DFT results

## amorphous indium gallium zinc oxide with an atomic ratio of In:Ga:Zn = 2:1:2, O atom (neighbours Ga at 1.84 Å (which has 4 O), Zn at 2.02 Å (5 O), Zn at 2.04 Å (4 O); 2.44 Å from the defect) at interstitial H (charge -1; as H on metal; nearest metals Zn at 1.7 Å, Ga at 2.0 Å, Zn at 2.0 Å, Ga at 3.1 Å and Zn at 3.2 Å)
r²SCAN results
remark: such values missed their lab check; a learned potential made the glass; usually not the lowest form at this charge
¹⁷O quadrupole coupling C_Q (eQV_zz/h): 4.80 MHz
electric field gradient asymmetry parameter: 0.05

## amorphous indium gallium zinc oxide with an atomic ratio of In:Ga:Zn = 2:3:1, O atom (bonded to 3 Ga at 1.83 to 1.92 Å), quenched sample no. 8, free of defects
HSE06 on r2SCAN geometries results
remark: such values missed their lab check; a learned potential made the glass
¹⁷O quadrupole coupling C_Q (eQV_zz/h): 5.61 MHz

## amorphous In-Ga-Zn oxide (In:Ga:Zn = 3:2:1), O atom (bonded to 1 In, 1 Ga and 1 Zn; 2.57 Å from the defect) at an O vacancy holding two H (charge +2; as one H on metal and a hydroxyl; the missing O was bonded to 2 In, 1 Ga and 1 Zn; nearest metals Zn at 1.8 Å, Ga at 1.9 Å, In at 2.8 Å, In at 2.8 Å and In at 3.2 Å)
r²SCAN results
remark: such values missed their lab check; a learned potential made the glass
¹⁷O quadrupole coupling C_Q (eQV_zz/h): 3.23 MHz
electric field gradient asymmetry parameter: 0.47

## amorphous In-Ga-Zn oxide (In:Ga:Zn = 10:1:1), O atom (bonded to 4 In and 1 Zn; 3.94 Å from the defect) at interstitial H (charge -1; as a hydroxyl; nearest metals In at 2.4 Å, In at 2.7 Å, In at 2.8 Å, Ga at 2.9 Å and In at 3.4 Å)
r²SCAN results
remark: such values missed their lab check; a learned potential made the glass; the structure isn't a minimum in HSE06; it may ionize in a larger cell; metals trap two of the electrons, and in HSE06 such forms are almost never as stable as charge +1; includes a lasting rearrangement of the glass
¹⁷O quadrupole coupling C_Q (eQV_zz/h): -0.92 MHz
electric field gradient asymmetry parameter: 0.60